Simulation summary

Q: What does HSE06 on r2SCAN geometries give for a Ga atom (bonded to 4 O; 3.98 Å from the defect) at interstitial H (charge -1; as a hydroxyl; nearest metals Zn at 2.4 Å, Zn at 2.5 Å, Zn at 2.6 Å, In at 3.1 Å and Ga at 3.3 Å) in reduced-density amorphous InGaZnO4 (ρ = 5.24 g cm⁻³) (remark: such values missed their lab check; a learned potential made the glass; metals trap two of the electrons, and in HSE06 such forms are almost never as stable as charge +1; includes a lasting rearrangement of the glass)?
A: The ⁷¹Ga quadrupolar coupling constant C_Q is 23.9 MHz.